Calculated properties

LaY2B6 (space group R-3m, no. 166), (20-25) face by r2SCAN meta-GGA -> surface energy σ 1.57 J/m²
CuInSeS (space group I2_12_12_1, no. 24), (011) face by r2SCAN meta-GGA -> surface energy σ 0.46 J/m²